First-principles data

Q: What does PET-OMat-S (machine-learned potential) give for spinel Ni₂GeO₄ (+1% biaxial strain in the (001) plane)?
A: The atomic volume is 10 A^3/atom.